First-principles data

Calculations on ordered KSe0.75S0.25 [P3m1] with HLE16 yield a CBM effective mass of 0.93 m0.

With GAM, we obtain for LiSrAs [P4/nmm] (remark: doubtful) a CBM effective mass of 0.20 m0.

With r2SCAN+D3(BJ)-ATM, we obtain for SrYInSnO6 [R3] a CBM effective mass of 0.35 m0.

With r2SCAN+D3(BJ)-ATM, we obtain for Ba3BrCl5 [Amm2] a CBM effective mass of 0.62 m0.